Simulation summary

When the Os2Al3-type Ru2Al3(110) / 7 atomic planes of Ta-terminated rock-salt TaN(111) / Os2Al3-type Ru2Al3(110) junction (listed from the bottom up, matched at 4:15:4 surface cells, strained by up to 3.2%, each crystal's close-packed rows turned from the last one's by 11° then 11°) is calculated with r2SCAN meta-GGA (remark: an idealized interface), the net Bader charge per area of the lower Ru2Al3 is -1.9 e/nm², the net Bader charge per area of the TaN is 3.8 e/nm² and the net Bader charge per area of the upper Ru2Al3 is -1.9 e/nm².